{"compound": "hydroxylated monoclinic HfO2 (-111) facet with 2.3 terminal OH and 2.3 μ-OH groups per nm²", "system": "W atom (in Cl4W; bonded to 4 Cl, and to 2 O of the surface) of the adsorbed product of the step O-H* + WCl5 → O-WCl4* + HCl, surface coverage 0.76 nm⁻²", "method": "HSE06 ΔSCF on r²SCAN+rVV10 geometries", "remark": "not checked against measurements; the product may have lower forms; about the mean of a spin-split line; less sure for a transition metal in a compound", "tungsten 4f7/2 core-electron binding energy shift (ΔCEBE) from W bonded to 6 F in gaseous WF6 [eV]": -6.60}
{"compound": "α-cristobalite SiO2(101) with 4.9 single silanols per nm²", "system": "W atom (in Cl3HW; bonded to H and 3 Cl, and to 2 O of the surface) of the adsorbed product of the step O-WCl4* + AlHMe2 → O-WHCl3* + AlMe2Cl (earlier: WCl5 binds at O-H and loses Cl as HCl), coverage 0.61 per nm²", "method": "HSE06 ΔSCF on r²SCAN+rVV10 geometries", "remark": "not checked against measurements; the product may have lower forms; less sure, as electrons probably drifted into a level that the hole pulls down; about the mean of a spin-split line; less sure for a transition metal in a compound", "tungsten 4f7/2 core-electron binding energy shift (ΔCEBE) from W bonded to 6 F in gaseous WF6 [eV]": -5.63}